Formula, Symmetry, Method, Remark, Result
tetragonal AgHfTa, P4/nmm, MACE-MPA-0 (machine-learned potential), -, G_VRH 42.72 GPa; Hill-averaged Young's modulus 114.9 GPa; second-order elastic constant C11 155.0 GPa; second-order elastic constant C12 114.8 GPa; second-order elastic constant C13 106.3 GPa; second-order elastic constant C33 150.1 GPa
orthorhombic Si2TaW, Amm2, PET-OMat-S (machine-learned potential), -, G_VRH 90.33 GPa; Hill-averaged Young's modulus 237.1 GPa; ν_VRH 0.312; longitudinal sound velocity v_l (polycrystalline) 5.320 km/s; transverse wave speed c_T in a polycrystalline solid 2.779 km/s; elastic-constant Debye temperature T_D 375.8 K
tetragonal Au2LaY2Zn, I4mm, MACE-MPA-0 (machine-learned potential), -, G_VRH 20.20 GPa; Hill-averaged Young's modulus 54.94 GPa; highest Γ-point phonon frequency of the simulation cell 138.8 cm⁻¹; mixing energy relative to Y3Au2Zn and La3Au2Zn in the P4/mmm structure 16.97 meV/atom; ν_VRH 0.360; longitudinal sound velocity v_l (polycrystalline) 3.256 km/s
trigonal RbRhS2, P-3m1, PET-OMAD-S (machine-learned potential), -, G_VRH 35.86 GPa; Hill-averaged Young's modulus 91.92 GPa; second-order elastic constant C11 130.5 GPa; second-order elastic constant C12 50.06 GPa; second-order elastic constant C13 38.34 GPa; second-order elastic constant C33 118.5 GPa
monoclinic AgGe2Li3O6, P2_1, DFT (PBEsol), -, G_VRH 25.64 GPa; Hill-averaged Young's modulus 68.78 GPa; highest Γ-point phonon frequency of the simulation cell 794.0 cm⁻¹; ν_VRH 0.342; longitudinal sound velocity v_l (polycrystalline) 4.976 km/s; transverse wave speed c_T in a polycrystalline solid 2.442 km/s
Ca2RhPdGa, Imm2, MACE-MPA-0 (machine-learned potential), -, G_VRH 30.23 GPa; Hill-averaged Young's modulus 78.36 GPa; ν_VRH 0.296; longitudinal sound velocity v_l (polycrystalline) 4.334 km/s; transverse wave speed c_T in a polycrystalline solid 2.333 km/s; elastic-constant Debye temperature T_D 279.0 K
monoclinic Au2BaSn2, P2_1/m, DFT (r2SCAN), -, G_VRH 21.48 GPa; Hill-averaged Young's modulus 58.16 GPa; ν_VRH 0.354; longitudinal sound velocity v_l (polycrystalline) 3.127 km/s; transverse wave speed c_T in a polycrystalline solid 1.488 km/s; elastic-constant Debye temperature T_D 167.6 K
monoclinic Ca3Mg3N4, C2, MACE-MPA-0+D3(BJ) (machine-learned potential), doubtful: the cell is unstable against strain in DFT, G_VRH 19.63 GPa; Hill-averaged Young's modulus 54.98 GPa; ν_VRH 0.400; longitudinal sound velocity v_l (polycrystalline) 6.461 km/s; transverse wave speed c_T in a polycrystalline solid 2.634 km/s; elastic-constant Debye temperature T_D 363.0 K
monoclinic ordered GeTe0.5Se0.5, Pm, PET-OMAD-S (machine-learned potential), -, G_VRH 23.54 GPa; Hill-averaged Young's modulus 59.50 GPa; highest Γ-point phonon frequency of the simulation cell 157.7 cm⁻¹; mixing energy relative to GeTe and GeSe in the R3m structure 21.43 meV/atom; ν_VRH 0.264; longitudinal sound velocity v_l (polycrystalline) 3.520 km/s
trigonal AlAu2InZn, P3m1, SevenNet-0 (machine-learned potential), -, G_VRH 8.97 GPa; Hill-averaged Young's modulus 26.00 GPa; second-order elastic constant C11 102.0 GPa; second-order elastic constant C12 74.54 GPa; second-order elastic constant C13 79.88 GPa; second-order elastic constant C33 92.75 GPa
orthorhombic Cd2HgS2Te, Imm2, DFT (PBEsol), -, G_VRH 15.60 GPa; Hill-averaged Young's modulus 42.62 GPa; ν_VRH 0.366; longitudinal sound velocity v_l (polycrystalline) 3.461 km/s; transverse wave speed c_T in a polycrystalline solid 1.591 km/s; elastic-constant Debye temperature T_D 176.3 K
monoclinic AlCa2GaO5, Cm, SevenNet-l3i5 (machine-learned potential), -, G_VRH 59.49 GPa; Hill-averaged Young's modulus 153.6 GPa; highest Γ-point phonon frequency of the simulation cell 767.7 cm⁻¹; mixing energy relative to Ca2Al2O5 and Ca2Ga2O5 in the Fmmm structure 2.072 meV/atom; ν_VRH 0.291; longitudinal sound velocity v_l (polycrystalline) 7.207 km/s
Cd5MgS4TeSe, Pm, PET-OMAD-S (machine-learned potential), -, G_VRH 15.60 GPa; Hill-averaged Young's modulus 42.64 GPa; highest Γ-point phonon frequency of the simulation cell 334.2 cm⁻¹; mixing energy relative to Cd5MgS4Se2 and Cd5MgS4Te2 in the Pmm2 structure 0.658 meV/atom; ν_VRH 0.366; longitudinal sound velocity v_l (polycrystalline) 3.912 km/s
rhombohedral Al2As3In3P2, R3m, PET-OMat-S+D3(BJ) (machine-learned potential), -, G_VRH 31.68 GPa; Hill-averaged Young's modulus 81.70 GPa; second-order elastic constant C11 111.9 GPa; second-order elastic constant C12 43.52 GPa; second-order elastic constant C13 36.22 GPa; second-order elastic constant C33 126.2 GPa
rhombohedral BaI6Rb2Sn, R3, DFT (PBEsol), -, G_VRH 3.71 GPa; Hill-averaged Young's modulus 10.22 GPa; second-order elastic constant C11 21.98 GPa; second-order elastic constant C12 14.92 GPa; second-order elastic constant C13 11.77 GPa; second-order elastic constant C33 13.45 GPa
cubic Ni5Ta, F-43m, SevenNet-0 (machine-learned potential), -, G_VRH 66.14 GPa; Hill-averaged Young's modulus 180.1 GPa; second-order elastic constant C11 278.4 GPa; second-order elastic constant C12 186.3 GPa; second-order elastic constant C44 84.34 GPa; ν_VRH 0.362
monoclinic AlInPSb, Pm, PET-OMat-S (machine-learned potential), -, G_VRH 27.63 GPa; Hill-averaged Young's modulus 70.58 GPa; highest Γ-point phonon frequency of the simulation cell 367.3 cm⁻¹; ν_VRH 0.277; empirically estimated Vickers hardness 4.173 GPa; longitudinal sound velocity v_l (polycrystalline) 4.527 km/s
trigonal F6WZn, P312, DFT-LDA, -, G_VRH 26.16 GPa; Hill-averaged Young's modulus 70.38 GPa; second-order elastic constant C11 90.70 GPa; second-order elastic constant C12 59.05 GPa; second-order elastic constant C13 66.91 GPa; second-order elastic constant C33 131.9 GPa
tetragonal ordered AlP0.75As0.25, I-42m, GFN1-xTB (tight binding), -, G_VRH 36.04 GPa; Hill-averaged Young's modulus 92.16 GPa; second-order elastic constant C11 101.0 GPa; second-order elastic constant C12 53.56 GPa; second-order elastic constant C13 53.60 GPa; second-order elastic constant C33 100.6 GPa
monoclinic Cl2F4HfRb2, C2/m, SevenNet-0 (machine-learned potential), -, G_VRH 7.84 GPa; Hill-averaged Young's modulus 20.08 GPa; ν_VRH 0.280; longitudinal sound velocity v_l (polycrystalline) 2.559 km/s; transverse wave speed c_T in a polycrystalline solid 1.415 km/s; elastic-constant Debye temperature T_D 164.2 K
rhombohedral O6PbSc2Sn, R-3, DFT (PBEsol), -, G_VRH 58.99 GPa; Hill-averaged Young's modulus 154.2 GPa; second-order elastic constant C11 241.2 GPa; second-order elastic constant C12 112.4 GPa; second-order elastic constant C13 71.78 GPa
monoclinic AgSr2Te4Y, P2/m, SevenNet-l3i5 (machine-learned potential), -, G_VRH 13.79 GPa; Hill-averaged Young's modulus 36.90 GPa; ν_VRH 0.338; longitudinal sound velocity v_l (polycrystalline) 3.201 km/s; transverse wave speed c_T in a polycrystalline solid 1.584 km/s; elastic-constant Debye temperature T_D 164.5 K
NaLa2CsTe4, P2/m, MACE-MPA-0 (machine-learned potential), -, G_VRH 11.92 GPa; Hill-averaged Young's modulus 29.98 GPa; ν_VRH 0.257; longitudinal sound velocity v_l (polycrystalline) 2.772 km/s; transverse wave speed c_T in a polycrystalline solid 1.585 km/s; elastic-constant Debye temperature T_D 151.7 K
rhombohedral Al5As2Bi2Sb, R3m, PET-OMAD-S (machine-learned potential), -, G_VRH 24.24 GPa; Hill-averaged Young's modulus 62.77 GPa; second-order elastic constant C11 84.82 GPa; second-order elastic constant C12 34.30 GPa; second-order elastic constant C13 31.23 GPa; second-order elastic constant C33 95.96 GPa